Computed values

compound  space group  theory  incompressibility [GPa]
Y2Pt4Ga3Ge  P-4m2  r2SCAN  147
K3BiSe3  P213  r²SCAN+rVV10  17
Sc5Mg4Ni  P4/mmm  r2SCAN  57
Lu7Pd2Te2  Imm2  r2SCAN  70
Zr6Co7Al16  Fm-3m  r2SCAN  138
MnSr2Te3  Pnma, no. 62  r²SCAN+rVV10  36
NiCoCaSi2  I-4m2, no. 119  r2SCAN  109
Bi2NdLi3  P-3m1, no. 164  r2SCAN  40